Simulation summary

| crystal | symmetry | system | functional | remark | surface energy γ [J/m^2] |
|---|---|---|---|---|---|
| ordered Hf0.5Zr0.5N (11-20) | P-6m2, No. 187 | thickness t = 6.3 Å | revPBE | doubtful: it includes the strain energy of another functional's geometry | 2.46 |
| MgRuY (010) | Cmcm, No. 63 | thickness t = 9.1 Å | PET-OMAD-S (machine-learned potential) | - | 1.24 |
| ordered Sc0.5In0.5N (110) | P4/mmm, No. 123 | thickness t = 4.6 Å | DFT-PBEsol | - | 1.03 |
| HfNTi (100) | Pmn21, No. 31 | thickness t = 7.9 Å | BLYP | doubtful: it includes the strain energy of another functional's geometry | 2.04 |
| ordered Mg0.5Zn0.5O (010) | Cmmm, No. 65 | thickness t = 15.4 Å | rigid-ion Morse (force field) | - | 2.92 |
| Co2FePt (010) | C2/m, No. 12 | thickness t = 6.4 Å | EAM (force field) | - | 2.58 |
| thenardite (sodium sulfate) | - | (010) surface plane, thickness t = 4.8 Å | DFT (LDA) | - | 0.40 |
| chalcopyrite magnesium silicon phosphide (110) | I-42d, No. 122 | thickness t = 4.1 Å | DFT-PBEsol | - | 0.75 |
| TaW2 (001) | Fmmm, No. 69 | thickness t = 6.8 Å | EAM (force field) | - | 2.52 |
| Ni3Ta (100) | Pmmn, No. 59 | thickness t = 6.4 Å | DFT-PBE | - | 2.18 |
| layered hexagonal AlN | P63/mmc | (11-20) surface, 6.6 Å film | r2SCAN+D3(BJ) | - | 2.51 |
| Al3C3Zn (11-20) | R3m, No. 160 | thickness t = 8.4 Å | DFT (LDA) | doubtful: it includes the strain energy of another functional's geometry | 1.96 |